Computed values

single palladium solute atom on a substitutional site 4.2 Å below the (0001) surface of ruthenium; rev-vdW-DF2 (remark: this method missed its lab check on pure metals); energy to replace one ruthenium atom with palladium using the elemental solids as reservoirs: 0.44 eV
bare, unpassivated amorphous InGaZnO4, Zr atom (bonded to 3 N and 5 C, and to O of the surface) of intact adsorbed ZrCp(NMe2)3, adsorbate coverage of 0.86 per nm²; r²SCAN ΔSCF on r²SCAN+rVV10 geometries (remark: not checked against measurements; one small patch, and a learned potential made the glass; at best metastable, as a reacted form is lower; less sure for a transition metal in a compound); core-level Zr 3d5/2 binding-energy shift (relative to Zr bonded to 3 N and 5 C in gaseous ZrCp(NMe2)3): 1.38 eV; initial-state part of the Zr 3d5/2 shift (relative to Zr bonded to 3 N and 5 C in gaseous ZrCp(NMe2)3): 2.34 eV; final-state (screening) part of the Zr 3d5/2 shift (relative to Zr bonded to 3 N and 5 C in gaseous ZrCp(NMe2)3): -0.96 eV
amorphous Si4O5N2, one HF molecule, at one cell's lowest site, centred 2.69 Å from the nearest atom of the undisturbed glass, closest contact H to N 1.73 Å; r²SCAN+rVV10 (remark: not checked against measurements; a learned potential made the glass; for the intact gas, which may also react with the glass); solution energy E_sol (gas-phase reference, negative = bound): -0.59 eV; zero-point correction to the dissolution energy: 0.07 eV
wurtzite AlN with In on 41.7% of the cation sites, stress-free, one quasi-random Al28In20N48 cell, single domain; DFT-r2SCAN (remark: not checked against measurements); C11: 308 GPa; C12: 124 GPa; C13: 101 GPa; C33: 318 GPa; C44: 83 GPa
GaN:Sc (16.7 cat%), layered hexagonal structure with the layers fixed flat, -1% biaxial strain relative to the wurtzite phase's (0001) plane, one Ga40Sc8N48 SQS cell; r²SCAN+rVV10 (remark: not checked against measurements); energy relative to the wz film: 506.9 meV per formula unit
gas-phase reaction Mo(NMe2)6 → MoH(NMe2)5 + MeN=CH2; transition-state theory on PBE0-D3(BJ)//ωB97M-V (remark: not checked against measurements); log10 k∞ (s⁻¹) at 200 °C: -13.3; log10 k∞ (s⁻¹) at 300 °C: -8.6; log10 k∞ (s⁻¹) at 400 °C: -5.4
Si(100)-2×1 with both atoms of every dimer capped by a single H, reaction Si-H* + AlMe3 → Si-AlMe2* + CH4 (ligand exchange on a hydrogen-ended surface), surface cell area 1.18 nm²; transition-state theory on RPBE//r²SCAN+rVV10 (remark: not checked against measurements); log₁₀ of the rate of crossing the barrier from the gas, per free site, in s⁻¹, at p = 1 Torr and T = 100 °C: -17.2; log₁₀ of the rate of crossing the barrier from the gas, per free site, in s⁻¹, at p = 1 Torr and T = 200 °C: -13.5; log₁₀ of the rate of crossing the barrier from the gas, per free site, in s⁻¹, at p = 1 Torr and T = 300 °C: -11.1; log₁₀ of the rate of crossing the barrier from the gas, per free site, in s⁻¹, at p = 1 Torr and T = 400 °C: -9.4
clean Rh(111) surface, Si atom (in SiH; bonded to H, and to 3 Rh of the surface; one of 2 alike) of reacted Si2H6 (split into H2Si2 (on Rh) and 4 × H (on Rh)), adsorbate coverage of 1.01 per nm²; r²SCAN on r²SCAN+rVV10 geometries (remark: other products may be lower); Bader effective charge of silicon in the ground state: 1.65 e; Si Bader charge (core-hole state, incl. hole charge): 0.43 e; Bader electrons gained by the adsorbate upon core-hole creation (overestimates the charge transfer): 1.86
non-crystalline Si3N4 with 4.3 surface NH2 and 4.3 surface NH per square nanometer, reaction N-H* + MoCl5 → N-MoCl4* + HCl at a full inhibitor layer of butanoic acid (bound by nPrCOOH + NH2* → C4H7O2* + NH3; 4.3 per nm²), less one molecule per cell,, 1.16 nm² surface unit cell; optB88-vdW//r²SCAN+rVV10 (remark: not checked against measurements; from a constrained structure, not a true saddle; its edge-sharing tetrahedra may be unusually reactive; one patch of a glass that a learned potential made; the slab has a lower form; the true top may be higher); energy of the transition state with respect to the separated reactants: 0.14 eV; activation energy Ea referenced to the adsorbed state: 1.23 eV; increase in TS energy caused by the inhibitor, relative to the uninhibited surface, each at its best site: 1.16 eV
monoclinic (P21/c) Hf0.5Zr0.5O2 with Sn on 6.25% of the cation sites and uncompensated vacancies on 1.56% of the O sites, stress-free, one quasi-random Hf15Zr15Sn2O63 cell; DFT (LDA) (remark: not checked against measurements); shortest cell edge in the pseudocubic setting: 5.053 Å; bpc (apc ≤ bpc ≤ cpc): 5.168 Å; longest edge of the pseudocubic cell: 5.227 Å
polar o-phase of HfO2 (Pca2₁), (111) film, +3% biaxial strain, homogeneous switching via Pbcm with O crossing the cation planes; DFT (LDA) (remark: not checked against measurements); transition-state energy for polarization switching, relative to the initial polar state: 193.9 meV per formula unit; Ps along c (ΔP/2): 72.8 μC/cm²
P-doped SiGe (F-43m, 2.2×10²⁰ cm⁻³, 0.926% of Si sites substituted), ordered alloy supercell, periodic charge-neutral doping, pristine r2SCAN lattice constants, SOC not included; LAK on r²SCAN geometries (remark: not checked against measurements); electron Fermi energy (EF − Ec) with the donors replaced by host atoms and their electrons compensated by jellium: 0.103 eV
In2IrLi (Fm-3m, cubic), (001) surface orientation, in-plane transport direction orthogonal to [110], no grain boundaries, purely diffuse surface scattering; r²SCAN + a Boltzmann size-effect model (remark: not checked against measurements; its bulk resistivity comes from a calculation that missed its lab check); ρ_film (5 nm, 295 K): 19.5 μΩ-cm; ρ_film (10 nm, 295 K): 14.6 μΩ-cm; ρ_film (20 nm, 295 K): 11.7 μΩ-cm
Sr2Au6Zn3 (R-3c), r2SCAN structure; r²SCAN + Boltzmann transport with a constant mean free path (remark: this method missed its lab check; the mean Hall coefficient's sign depends on the scattering that is assumed; the bands' parts of the mean Hall coefficient nearly cancel, so unequal scattering could change even its sign); weak-field ordinary Hall coefficient at 295 K with the magnetic field along the a axis: -2.48 ×10⁻¹⁰ m³/C; ordinary weak-field Hall coefficient at 295 K with the field along the c axis (negative for electron-like carriers): 3.62 ×10⁻¹⁰ m³/C; directionally averaged low-field Hall coefficient R0 at T = 295 K: -0.447 ×10⁻¹⁰ m³/C
rutile-type TiO2 with 1 Zr substituted for Ti per 8 formula units, (110) film at -2% biaxial strain, space group Imm2, the ideal rutile cell's axes a ≤ b, single domain at 0 K and fixed strain; DFT-PBEsol (remark: the same calculation in r2SCAN+rVV10 missed its lab check; for one orientation of the dopants; undoped rutile TiO2 comes out much too soft); lowest principal static dielectric constant: 106; second-largest eigenvalue of the total (electronic + ionic) dielectric tensor: 121; maximum principal static relative permittivity: 136
the reaction IrCl* → Ir* + Cl* on Ir(111); RPBE//rev-vdW-DF2 (remark: this method puts whole depositions too far uphill); ΔrE for separately adsorbed species: 1.25 eV
cleavage of free TeF2⁺ into TeF and F with the charge retained on the F fragment; ωB97M-V//ωB97X-D3(BJ) (remark: not checked against measurements); dissociation energy at 0 K: 11.80 eV
reaction SiH3CH3* → SiH2CH3* + H* on Si-terminated ZrSi2(021) (axes c < a < b); rev-vdW-DF2 (remark: this method missed its lab check; DFT didn't follow the whole path); Ea from the adsorbed reactant: 0.22 eV; energy of the activated complex relative to the reactant in the gas phase: -0.25 eV
amorphous In2O3, O atom (bonded to 3 In; 3.62 Å from the defect) at an O vacancy (charge 0; the missing O was bonded to 3 In; nearest metals In at 1.7 Å, In at 2.1 Å, In at 2.3 Å, In at 3.3 Å and In at 4.0 Å); DFT-r2SCAN (remark: not checked against measurements; a learned potential made the glass; the structure isn't a minimum in HSE06; it may ionize in a larger cell; with the core hole its sign may differ); initial-state O 1s core-level shift (CLS) from the mean O binding energy in the defect-free film: -0.31 eV; initial-state ΔBE(O 1s) vs. the same atom without the defect: -0.26 eV
wurtzite GaN (P63mc), interstitial Mn, in the lowest form on its migration path; DFT-HSE06 (remark: a rival form or path lies close; the supercell may bias an open shell's anisotropy; not checked against measurements); min eig(Pij), elastic dipole tensor, q = +2, EF − E_VBM = 0 (positive for expansion): 12.9 eV; intermediate principal component of the defect elastic dipole in charge state +2, Fermi energy at the valence-band maximum, positive for a defect that expands the host: 20.1 eV; largest principal value of the elastic dipole tensor in charge state +2 with the Fermi level at the VBM (positive for lattice expansion): 20.1 eV
nickel disilicide (NiSi2), (335) slab, fluorite structure, unreconstructed, terrace ending in a whole Si-Ni-Si layer, vicinal to (111), lowest-energy edge termination in PBEsol at midway chemical potentials, whose least coordinated atom is Si with 5 neighbours, stoichiometric; LDA on rescaled PBEsol geometries (remark: not checked against measurements); WF: 4.98 eV
HfCl2(NH2)⁺ + Cl + 2e⁻ channel in electron ionization of gaseous HfCl3(NH2); CCSD(T)//ωB97X-D3(BJ) (remark: not checked against measurements); thermodynamic energy threshold E_thr at 0 K: 12.37 eV
a shorted capacitor of tetragonal (P4mm) PbTiO3 (001) between SrO-ended SrVO3(001) electrodes, 17 cation planes thick, ending in TiO2, cubic perovskite SrVO3 strained to fit the film, abrupt single-domain model, planes counted from the interface that the polarization points away from; r²SCAN+rVV10 (remark: not checked against measurements); out-of-plane polar displacement of cations relative to anions in cation layer 1: 0.28 Å; out-of-plane polar displacement of cations relative to anions in cation layer 2: 0.29 Å; out-of-plane polar displacement of cations relative to anions in cation layer 3: 0.24 Å; out-of-plane polar displacement of cations relative to anions in cation layer 4: 0.30 Å; out-of-plane polar displacement of cations relative to anions in cation layer 5: 0.24 Å; out-of-plane polar displacement of cations relative to anions in cation layer 6: 0.30 Å
bare CoSi2(111) slab whose topmost trilayer is Si–Co–Si, C atom (bonded to H, C and S, and to Si of the surface; one of 2 alike) of intact adsorbed thiophene, adsorbate coverage of 0.91 per nm²; PBEsol ΔSCF on r²SCAN+rVV10 geometries (remark: not checked against measurements); core-level C 1s binding-energy shift (relative to C bonded to H, C and S in gaseous thiophene, after adding the adsorbate-free surface's work function): -0.98 eV
Cu2O(100) with 5.6 bridging OH per 100 Å² (model for the native oxide on copper), reaction O-H* + SiMe3(NMe2) → O-SiMe3* + HNMe2 (SiMe3(NMe2) = (dimethylamino)trimethylsilane), 1.43 nm² surface unit cell; optB88-vdW//r²SCAN+rVV10 (remark: not checked against measurements); ΔE, separated reactants → adsorbed products: -1.79 eV; reaction energy between isolated reactants and isolated products: -1.04 eV; byproduct desorption energy, E_des: 0.75 eV
Re-on-Zr defect in suspended monolayer β-ZrNCl; DFT-HSE06 (remark: such values missed their lab check); (2+/1+) CTL above the VBM: 0.78 eV; (2+/1+) CTL below the CBM: 2.11 eV; ε(+2/+1) − E_vac: -6.65 eV
gaseous HfH3Cl, name: chlorotrihydridohafnium; ωB97M-V//ωB97X-D3(BJ); proportion of H 1s character in the vertically ionised molecular orbital: 66 %; proportion of Hf 5d character in the vertically ionised molecular orbital: 25 %; contribution from outside the free atoms' occupied shells to the orbital emptied by vertical ionisation: 5 %; RMS radius of the orbital vacated by vertical ionization: 1.8 Å
bare, unpassivated (0001) surface of the α polymorph of Al2O3, C atom (bonded to 2 O, and to O of the surface) of intact adsorbed CO2, adsorbate coverage of 0.73 per nm²; r²SCAN on r²SCAN+rVV10 geometries; Bader effective charge of carbon in the ground state: 2.28 e
[InCl3(OH)(H2O)2]⁻ in aqueous solution, distorted octahedral singlet complex; ωB97M-V/SMD//B3LYP-D4 with no outer waters; min. In-Cl Wiberg bond order (WBO): 0.59; WBI_max(In–Cl): 0.60; WBI(In–OH): 0.50; minimum indium–water Wiberg bond index: 0.19; In–H₂O Wiberg bond order (highest value): 0.20
gas-phase dissociative electron attachment e⁻ + ZnMe(NiPr2) → ZnMe⁻ + NiPr2; r²SCAN-D4//ωB97X-D3(BJ) (remark: not checked against measurements); thermodynamic energy threshold E_thr at 0 K: 2.18 eV
gas-phase addition reaction of MoOCl3 with CH3OH giving Mo(CH3O)(OH)Cl3; r²SCAN-D4//ωB97X-D3(BJ) (remark: not checked against measurements); ΔrH(298 K): -44.7 kJ/mol
gaseous BrNO, name: nitrosyl bromide; binary-encounter-Bethe (BEB) theory on Hartree-Fock orbitals with an ωB97M-V threshold (remark: not checked against measurements); total ionisation cross section σ_ion for 12 eV electrons: 0.326 Å²; total ionisation cross section σ_ion for 15 eV electrons: 1.38 Å²; total ionisation cross section σ_ion for 20 eV electrons: 2.76 Å²; total ionisation cross section σ_ion for 30 eV electrons: 4.73 Å²; total ionisation cross section σ_ion for 50 eV electrons: 6.39 Å²; total ionisation cross section σ_ion for 70 eV electrons: 6.76 Å²